We ran r2SCAN on La7PmBi7IO32 (space group #1) (without spin polarization) and found that its energy of formation is -2.10 eV per atom.
When the (221) surface of ScB4 (space group P4/mbm) is calculated with r2SCAN, the work function is 4.16 eV.
When a dilute Cu impurity in V4WSi3 (space group #140) is calculated with r2SCAN, the heat of solution of Cu is 0.76 eV, the heat of solution of Cu at saturation is 0.77 eV, the change of volume by one atom of Cu is -3.9 Å³ and the excess of the heat at saturation over that from the element is 0.01 eV.
When AgSb2Te3Cl (space group #11) is calculated with HSE06, the computed least direct gap is 0.83 eV.
We ran r2SCAN on CaYSi2Te6 (space group #146) and found that its density is 4.68 g/cm³, its energy above competing phases is 93 meV/atom, its cohesive energy is 3.71 eV/atom and its states at Fermi level is 0.76 per eV per atom.
When CaHfTa2O8 (space group #3) is calculated with PBE0, the computed least direct gap is 6.62 eV, the density is 7.92 g/cm³ and the energy above competing phases is 33 meV/atom.
When a sulfur dopant on a chlorine site (S_{Cl}) in K2PbSnBr2Cl4 (space group #14) is calculated with r²SCAN+rVV10, against HSE06's band edges, the dopant acceptor level above the valence-band top is 0.55 eV and the defect's deepest level, from the nearer band edge is 0.55 eV.
We ran HSE06 on Ba2SrVO4N (space group #14) and found that its computed least direct gap is 3.98 eV.